formula, case, method, remark, quadrupole coupling C_Q of ¹¹⁵In [MHz], field-gradient asymmetry η
reduced-density amorphous InGaZnO4 (ρ = 5.24 g cm⁻³), "In atom (with a share of the trapped electrons; neighbours O at 2.10, 2.13 and 2.25 Å; nearest metal In at 3.03 Å; 3.24 Å from the defect) at an O vacancy holding one H (charge -1; as H on metal; the missing O was bonded to 2 Ga and 2 Zn; nearest metals Ga at 1.8 Å, Zn at 2.5 Å, Ga at 2.9 Å, In at 3.3 Å and Zn at 3.5 Å)", LAK on r2SCAN geometries, "such values missed their lab check, which had only other elements; a learned potential made the glass; it may ionize in a larger cell; metals trap two of the electrons, and in HSE06 such forms are almost never as stable as charge +1; includes a lasting rearrangement of the glass", 269, 0.86